Calculated properties

formula; case; functional; remark; share of the named motion in the band [%]
a-SiO2 surface at a coverage of 4.1 OH/nm²; "band of the skeletal bend at CH bonded to two C and Hf (mixed with the skeletal bend at Hf bonded to five C, two N and O; bend of CH bonded to two C and Hf; the higher in wavenumber of 2 such; 2 modes per cell) at the reacting site before the step O-H* + O-Hf(C5H5)(NMe2)2* → (O)2Hf(C5H5)(NMe2)* + HNMe2 (earlier: HfCp(NMe2)3 binds at O-H and loses NMe2 as HNMe2), simulation cell of 1.5 nm²"; r2SCAN+rVV10; one small patch, and a learned potential made the glass; 55